Calculated properties

germanium–fluorine bond scission in Ge(OH)₃-F on reaction with OH⁻ under aqueous conditions, 3 added explicit waters, c(etchant) = 1 mol/L, along the associative path
functional: ωB97M-V/SMD//B3LYP-D4
remark: this method missed its lab check
Gibbs energy of activation at 25 °C taken as the largest increase from the reactants or any preceding minimum: 25.6 kJ/mol
common logarithm of the transition-state theory (TST) rate per bond per second in 1 molar etchant at 25 °C: 8.3

the aqueous cleavage of the Si-Si bond of SiH2(OH)-SiH2OH (a cluster model of silicon) by F⁻, 3 further explicit waters, etchant at 1 mol/L, associative path
functional: r2SCAN-D4/SMD//B3LYP-D4
remark: this method missed its lab check
Gibbs energy of activation at 25 °C taken as the largest increase from the reactants or any preceding minimum: 62.6 kJ/mol
common logarithm of the transition-state theory (TST) rate per bond per second in 1 molar etchant at 25 °C: 1.8

cleavage of the Ge–H bond in the GeH₂(SiH₃)–H cluster model of SiGe by OH⁻ in aqueous solution, direct mechanism with no adduct intermediate, 3 additional explicit waters, etchant concentration 1 mol/L
functional: LC-ωPBE-D3(BJ)/SMD//B3LYP-D4
remark: this method missed its lab check; ωB97M-V's barriers for Ge and SiGe are far above those from measured etch rates
Gibbs energy of activation at 25 °C taken as the largest increase from the reactants or any preceding minimum: 127.3 kJ/mol
common logarithm of the transition-state theory (TST) rate per bond per second in 1 molar etchant at 25 °C: -9.5

the aqueous oxidation of the Si-H bond of Si(GeH3)(SiH3)2-H (a cluster model of SiGe) by H2O2, 3 further explicit waters, etchant at 1 mol/L, one-step oxidation
functional: r2SCAN-D4/SMD//B3LYP-D4
remark: this method missed its lab check; B3LYP-D4 and ωB97M-V disagree, so the saddle may be misplaced
Gibbs energy of activation at 25 °C taken as the largest increase from the reactants or any preceding minimum: 100.0 kJ/mol
common logarithm of the transition-state theory (TST) rate per bond per second in 1 molar etchant at 25 °C: -4.7

SiF₃-NHSiH₃ + NH₄⁺/HF₂⁻ reaction in water (Si–N cleavage, silicon nitride cluster model), 3 extra explicit H2O, [preassociated etchant] = 1 M, associative mechanism
functional: r2SCAN-D4/SMD//B3LYP-D4
remark: this method missed its lab check; rough, as its top isn't a saddle; ωB97M-V's Si-N barriers are far below those from measured etch rates
Gibbs energy of activation at 25 °C taken as the largest increase from the reactants or any preceding minimum: 33.1 kJ/mol
log10 of the Eyring rate constant per bond (s⁻¹) at 25 °C and 1 M preassociated etchant: 7.0

breaking of the Si-O bond in a cluster model of SiO₂, SiF₃-OSiH₃, on reaction with H₂PO₄⁻ in the aqueous phase, 3 added explicit waters, c(etchant) = 1 mol/L, along the associative path
functional: PBE0-D3(BJ)/SMD//B3LYP-D4
remark: this method missed its lab check
Gibbs energy of activation at 25 °C taken as the largest increase from the reactants or any preceding minimum: 30.0 kJ/mol
common logarithm of the transition-state theory (TST) rate per bond per second in 1 molar etchant at 25 °C: 7.5

reaction of HF with the Si native oxide cluster model Si(OSiH₃)₂(SiH₃)-H in water, breaking the Si–H bond, 3 added explicit waters, c(etchant) = 1 mol/L, along the associative path
functional: PBE0-D3(BJ)/SMD//B3LYP-D4
remark: this method missed its lab check
Gibbs energy of activation at 25 °C taken as the largest increase from the reactants or any preceding minimum: 73.1 kJ/mol
common logarithm of the transition-state theory (TST) rate per bond per second in 1 molar etchant at 25 °C: 0.0

the aqueous cleavage of the Si-Si bond of Si(SiH3)(PH2)(OH)-SiH3 (a cluster model of silicon with phosphorus) by HF, 3 further explicit waters, etchant at 1 mol/L, associative path
functional: PBE0-D3(BJ)/SMD//B3LYP-D4
remark: this method missed its lab check
Gibbs energy of activation at 25 °C taken as the largest increase from the reactants or any preceding minimum: 94.2 kJ/mol
common logarithm of the transition-state theory (TST) rate per bond per second in 1 molar etchant at 25 °C: -3.7

aqueous Si–N bond cleavage in Si(NH₂)₃-NHSi(OH)₃ (Si3N4 cluster model) by H2O with the assistance of H₃PO₄, 3 added explicit waters, c(etchant) = 1 mol/L, along the associative path
functional: ωB97M-V/C-PCM//B3LYP-D4
remark: this method missed its lab check; probably overstates the barrier, as another protonated group would leave first; another path, with a much lower barrier, may be taken instead; ωB97M-V's Si-N barriers are far below those from measured etch rates
ΔG‡(25 °C, largest rise from reactants or any earlier minimum, incl. off-path): 83.2 kJ/mol
common logarithm of the transition-state theory (TST) rate per bond per second in 1 molar etchant at 25 °C: -1.8

neutral Si–O bond hydrolysis in Si(OH)₃–OSiH₃ (SiO₂ cluster model) in water, microsolvated by 3 additional waters, in pure water, associative channel, not the lowest located
functional: DLPNO-CCSD(T)/CBS//B3LYP-D4 plus ωB97M-V/SMD solvation
remark: this method missed its lab check
Gibbs energy of activation at 25 °C taken as the largest increase from the reactants or any preceding minimum: 95.3 kJ/mol

wet chemical oxidation of the Si-Si bond in silicon (cluster model Si(OH)₃-SiH₂OH) by aqueous HO₂⁻, microsolvated by 3 additional H2O, etchant at 1 M, multistep oxidative route, not the lowest identified
functional: PBE0-D3(BJ)/SMD//B3LYP-D4
remark: this method missed its lab check
Gibbs energy of activation at 25 °C taken as the largest increase from the reactants or any preceding minimum: 35.2 kJ/mol

aqueous oxidation of the Si-H bond of Si(OSiH3)2(SiH3)-H (a cluster model of silicon's native oxide) by peracetic acid, multistep oxidation in 1 M etchant with 3 extra explicit solvent waters
functional: ωB97M-V/SMD//B3LYP-D4
remark: this method missed its lab check
Gibbs energy of activation at 25 °C taken as the largest increase from the reactants or any preceding minimum: 101.5 kJ/mol
common logarithm of the transition-state theory (TST) rate per bond per second in 1 molar etchant at 25 °C: -5.0
log10 k_Eyring (second order, per bond, k in L mol⁻¹ s⁻¹, dilute limit, 25 °C): -5.0

Si nitride Si-N bond cleavage by HF₂⁻ (Si(OH)₃-NHSiF₃ cluster, aqueous phase), 3 added explicit waters, c(etchant) = 1 mol/L, along the associative path
functional: PBE0-D3(BJ)/SMD//B3LYP-D4
remark: this method missed its lab check; a lower path may exist; ωB97M-V's Si-N barriers are far below those from measured etch rates
Gibbs energy of activation at 25 °C taken as the largest increase from the reactants or any preceding minimum: 75.2 kJ/mol
common logarithm of the transition-state theory (TST) rate per bond per second in 1 molar etchant at 25 °C: -0.4

aqueous cleavage of the Si-N bond of Si(NH2)2-NH in the ring Si(NH2)2NH(SiH2NH)2 (a cluster model of silicon nitride) by water, +3 explicit H2O, pure H2O, associative
functional: PBE0-D3(BJ)/SMD//B3LYP-D4
remark: this method missed its lab check; ωB97M-V's Si-N barriers are far below those from measured etch rates
Gibbs energy of activation at 25 °C taken as the largest increase from the reactants or any preceding minimum: 73.3 kJ/mol
log10 of the per-bond transition state theory rate in s⁻¹ at 25 °C in pure H2O: -0.1

the aqueous cleavage of the Si-N bond of Si(CH3)3-NHSiH3 (a cluster model of SiCN) by water (helped by H3PO4), 3 further explicit waters, etchant at 1 mol/L, direct path with no adduct
functional: LC-ωPBE-D3(BJ)/SMD//B3LYP-D4
remark: this method missed its lab check; ωB97M-V's Si-N barriers are far below those from measured etch rates
Gibbs energy of activation at 25 °C taken as the largest increase from the reactants or any preceding minimum: 47.8 kJ/mol
common logarithm of the transition-state theory (TST) rate per bond per second in 1 molar etchant at 25 °C: 4.4

Y–O bond cleavage by HF in the yttrium silicate cluster model Y(OH)₂(H₂O)-OSi(OH)₃ in aqueous solution, +3 explicit H₂O, c(etchant) = 1 mol/L, metal first coordinates the entering group, alternative to the most favorable path found
functional: r2SCAN-D4/SMD//B3LYP-D4
remark: this method missed its lab check; the metal has fewer neighbors than in many solids, so may react far more easily than its film; the metal may hold too few waters; ωB97M-V's barriers on metals are below measured ones; forms with a further bridge, which can be much lower, were left out
Gibbs energy of activation at 25 °C taken as the largest increase from the reactants or any preceding minimum: 45.7 kJ/mol

aqueous Ga(OH)₂(H₂O)-OGa(OH)₂(H₂O) + Cl⁻ reaction (Ga–O cleavage, Ga₂O₃ cluster model), 3 added explicit waters, c(etchant) = 1 mol/L, via initial addition of the new group to the metal
functional: ωB97M-V/C-PCM//B3LYP-D4
remark: this method missed its lab check; the metal has fewer neighbors than in many solids, so may react far more easily than its film; the metal may hold too few waters; ωB97M-V's barriers on metals are below measured ones; forms with a further bridge, which can be much lower, were left out
Gibbs energy of activation at 25 °C taken as the largest increase from the reactants or any preceding minimum: 19.2 kJ/mol
common logarithm of the transition-state theory (TST) rate per bond per second in 1 molar etchant at 25 °C: 9.4

aqueous Si–N bond cleavage in Si(NHSiH₃)(NH₂)₂-NH₂ (Si3N4 cluster model) by H2O with the assistance of H₃PO₄, 3 added explicit waters, c(etchant) = 1 mol/L, along the associative path
functional: LC-ωPBE-D3(BJ)/SMD//B3LYP-D4
remark: this method missed its lab check; ωB97M-V's Si-N barriers are far below those from measured etch rates
Gibbs energy of activation at 25 °C taken as the largest increase from the reactants or any preceding minimum: 33.5 kJ/mol
common logarithm of the transition-state theory (TST) rate per bond per second in 1 molar etchant at 25 °C: 6.9

cleavage of the Si–H bond in the Si(GeH₃)(OH)₂–H cluster model of SiGe by OH⁻ in aqueous solution, 3 added explicit waters, c(etchant) = 1 mol/L, along the associative path
functional: ωB97M-V/C-PCM//B3LYP-D4
remark: this method missed its lab check
Gibbs energy of activation at 25 °C taken as the largest increase from the reactants or any preceding minimum: 42.0 kJ/mol
common logarithm of the transition-state theory (TST) rate per bond per second in 1 molar etchant at 25 °C: 5.4

aqueous HO₂⁻ etch step that breaks the Ga-O bond of the Ga₂O₃ model cluster Ga(OH)₂(H₂O)-OGa(OH)₂(H₂O) but not the etchant's O-O bond, +3 explicit H₂O, c(etchant) = 1 mol/L, metal first coordinates the entering group, alternative to the most favorable path found
functional: ωB97M-V/C-PCM//B3LYP-D4
remark: this method missed its lab check; the metal has fewer neighbors than in many solids, so may react far more easily than its film; the metal may hold too few waters; ωB97M-V's barriers on metals are below measured ones; forms with a further bridge, which can be much lower, were left out
Gibbs energy of activation at 25 °C taken as the largest increase from the reactants or any preceding minimum: 50.3 kJ/mol

breaking of the Si-O bond in a cluster model of SiO₂, Si(OH)₃-OSi(OH)₃, on reaction with HF in the aqueous phase, 3 added explicit waters, c(etchant) = 1 mol/L, along the associative path
functional: ωB97M-V/C-PCM//B3LYP-D4
remark: this method missed its lab check
Gibbs energy of activation at 25 °C taken as the largest increase from the reactants or any preceding minimum: 62.7 kJ/mol
common logarithm of the transition-state theory (TST) rate per bond per second in 1 molar etchant at 25 °C: 1.8

aqueous cleavage of the Si-O bond of Si(C2H5)(OH)2-OSiH3 (a cluster model of a low-k film or a silane's monolayer) by acid hydrolysis with H3O⁺, 3 added explicit waters, c(etchant) = 1 mol/L, along the associative path
functional: ωB97M-V/SMD//B3LYP-D4
remark: this method missed its lab check; probably too high, as the hydronium must stay beside the bond
Gibbs energy of activation at 25 °C taken as the largest increase from the reactants or any preceding minimum: 91.0 kJ/mol
common logarithm of the transition-state theory (TST) rate per bond per second in 1 molar etchant at 25 °C: -3.2
log10 k_Eyring (second order, per bond, k in L mol⁻¹ s⁻¹, dilute limit, 25 °C): -3.2

aqueous Ge–Ge bond scission in the Ge model cluster Ge(OH)₃–GeH₃ by HF, plus 3 explicit H2O, etchant conc. 1 M, proceeding associatively on a path other than the lowest found
functional: LC-ωPBE-D3(BJ)/SMD//B3LYP-D4
remark: this method missed its lab check; ωB97M-V's barriers for Ge and SiGe are far above those from measured etch rates
Gibbs energy of activation at 25 °C taken as the largest increase from the reactants or any preceding minimum: 179.1 kJ/mol

the aqueous cleavage of the Zn-O bond of Zn(OH)(H2O)2-OIn(OH)2(H2O) (a cluster model of an oxide of In, Ga, Zn or Sn, such as IGZO or ITO) by F⁻, 3 further explicit waters, etchant at 1 mol/L, a path on which the metal first binds the new group
functional: PBE0-D3(BJ)/SMD//B3LYP-D4
remark: this method missed its lab check; the metal has fewer neighbors than in many solids, so may react far more easily than its film; the metal may hold too few waters; ωB97M-V's barriers on metals are below measured ones; forms with a further bridge, which can be much lower, were left out
Gibbs energy of activation at 25 °C taken as the largest increase from the reactants or any preceding minimum: 34.3 kJ/mol
common logarithm of the transition-state theory (TST) rate per bond per second in 1 molar etchant at 25 °C: 6.8

wet-etch step in which HF and H₃O⁺ in water jointly break the Si-O bond of the SiO₂ cluster model Si(OH)₃-OSiH₃, associative route in 1 M pre-associated etchant with 3 extra explicit solvent waters, an alternative to the lowest-lying route located
functional: PBE0-D3(BJ)/SMD//B3LYP-D4
remark: this method missed its lab check
Gibbs energy of activation at 25 °C taken as the largest increase from the reactants or any preceding minimum: 67.8 kJ/mol

HF-induced Si–Si bond scission in the silicon model cluster Si(OH)₂F–SiH₃ in the aqueous phase, 3 added explicit waters, c(etchant) = 1 mol/L, along the associative path
functional: DLPNO-CCSD(T)/CBS//B3LYP-D4 plus ωB97M-V/SMD solvation
remark: this method missed its lab check
Gibbs energy of activation at 25 °C taken as the largest increase from the reactants or any preceding minimum: 92.7 kJ/mol
common logarithm of the transition-state theory (TST) rate per bond per second in 1 molar etchant at 25 °C: -3.4

aqueous reaction in which H₂O₂ oxidizes the germanium cluster model Ge(GeH₃)F₂-H at its Ge–H bond, 1 M etchant plus 3 more explicit water molecules, one-step oxidation channel, not the lowest channel identified
functional: PBE0-D3(BJ)/SMD//B3LYP-D4
remark: this method missed its lab check; a closed shell was kept, though an open one is lower; ωB97M-V's barriers for Ge and SiGe are far above those from measured etch rates
Gibbs energy of activation at 25 °C taken as the largest increase from the reactants or any preceding minimum: 138.0 kJ/mol

aqueous cleavage of the Si-O bond of Si(OSi(OH)3)2(OH)-OSi(OH)3 (a cluster model of SiO2) by HF2⁻, 3 added explicit waters, c(etchant) = 1 mol/L, along the associative path
functional: LC-ωPBE-D3(BJ)/SMD//B3LYP-D4
remark: this method missed its lab check
Gibbs energy of activation at 25 °C taken as the largest increase from the reactants or any preceding minimum: 52.5 kJ/mol
common logarithm of the transition-state theory (TST) rate per bond per second in 1 molar etchant at 25 °C: 3.6

Ge–Ge bond-breaking reaction between HF₂⁻ and Ge(GeH₃)(SiH₃)(OH)-GeH₃, a cluster model for SiGe, in water, 3 additional explicit water molecules, 1 M etchant, direct pathway without an adduct, not the lowest path found
functional: ωB97M-V/C-PCM//B3LYP-D4
remark: this method missed its lab check; rough, as a constrained structure stands in for a saddle; ωB97M-V's barriers for Ge and SiGe are far above those from measured etch rates
Gibbs energy of activation at 25 °C taken as the largest increase from the reactants or any preceding minimum: 141.1 kJ/mol

Si-N bond breaking by H2O (aqueous, Si3N4 cluster model Si(OH)₃-NH₂), no further explicit waters, etchant at 1 mol/L, associative path
functional: LC-ωPBE-D3(BJ)/SMD//B3LYP-D4
remark: this method missed its lab check; ωB97M-V's Si-N barriers are far below those from measured etch rates
Gibbs energy of activation at 25 °C taken as the largest increase from the reactants or any preceding minimum: 89.7 kJ/mol
log10 of the per-bond transition state theory rate in s⁻¹ at 25 °C in pure H2O: -2.9

aqueous cleavage of the Si-Si bond of SiH(OH)-SiH2 in the ring SiH(OH)(SiH2)4 (a cluster model of amorphous silicon) by HF, 3 added explicit waters, c(etchant) = 1 mol/L, along the associative path
functional: PBE0-D3(BJ)/SMD//B3LYP-D4
remark: this method missed its lab check
Gibbs energy of activation at 25 °C taken as the largest increase from the reactants or any preceding minimum: 73.2 kJ/mol
common logarithm of the transition-state theory (TST) rate per bond per second in 1 molar etchant at 25 °C: 0.0

F⁻-assisted Si–O hydrolysis step in the aqueous etching of SiO₂ (modeled by the SiF₃-OSi(OH)₃ cluster), plus 3 explicit H2O, etchant conc. 1 M, proceeding associatively on a path other than the lowest found
functional: LC-ωPBE-D3(BJ)/SMD//B3LYP-D4
remark: this method missed its lab check
Gibbs energy of activation at 25 °C taken as the largest increase from the reactants or any preceding minimum: 72.6 kJ/mol